| Formula | Symmetry | Theory | Atomic volume [Å3/atom] |
|---|---|---|---|
| Zr2Al3C3Bi2 | P63/mmc | r2SCAN+rVV10 | 17 |